Simulation summary

crystal & symmetry & method & result \\
\hline
Zn3GaFeO6 & R3m & GGA-PBEsol & calculated density 5.816 g/cm³; nearest-neighbor distance averaged over all atoms 1.940 Å; lattice parameter a 3.166 Å; unit cell dimension c 41.21 Å; Ga-site bond length averaged over the 6 nearest neighbours 2.064 Å \\
monoclinic PbGe$_2$Te$_3$ & P2$_1$/m & GGA-PBEsol & calculated density 7.135 g/cm³; nearest-neighbor distance averaged over all atoms 2.957 Å; lattice parameter a 7.303 Å; lattice constant b 4.200 Å; unit cell dimension c 11.44 Å; angle between the a and c axes of the conventional cell 102.7 ° \\
tetragonal Zr$_3$Rh$_2$Pt & P4/mmm & r²SCAN & calculated density 10.37 g/cm³; nearest-neighbor distance averaged over all atoms 2.850 Å; lattice parameter a 3.274 Å; unit cell dimension c 10.07 Å; Zr-site bond length averaged over the 8 nearest neighbours 2.860 Å \\
monoclinic AuAl$_2$S$_3$I & Cm & HSE & calculated density 4.629 g/cm³; nearest-neighbor distance averaged over all atoms 2.318 Å; lattice parameter a 12.89 Å; lattice constant b 3.755 Å; unit cell dimension c 7.127 Å; angle between the a and c axes of the conventional cell 99.65 ° \\
tetragonal Ti$_2$Ta$_2$N$_3$ & I4/mmm & r²SCAN & calculated density 10.51 g/cm³; nearest-neighbor distance averaged over all atoms 2.126 Å; lattice parameter a 4.307 Å; unit cell dimension c 8.514 Å; Ta-site bond length averaged over the 4 nearest neighbours 2.141 Å \\
tetragonal ordered AgAl$_{0.5}$Ga$_{0.5}$S$_2$ & I$\bar{4}$2m & r²SCAN & calculated density 4.302 g/cm³; nearest-neighbor distance averaged over all atoms 2.343 Å; lattice parameter a 5.275 Å; unit cell dimension c 12.23 Å; Al-site bond length averaged over the 4 nearest neighbours 2.270 Å \\
cubic K$_2$AgRhCl$_6$ & Fm$\bar{3}$m & HSE & calculated density 3.284 g/cm³; nearest-neighbor distance averaged over all atoms 2.621 Å; lattice parameter a 10.05 Å; K-site bond length averaged over the 12 nearest neighbours 3.556 Å \\
cubic ordered PbSe$_{0.5}$Te$_{0.5}$ & Fd$\bar{3}$m & HSE & calculated density 8.096 g/cm³; nearest-neighbor distance averaged over all atoms 3.137 Å; lattice parameter a 12.68 Å \\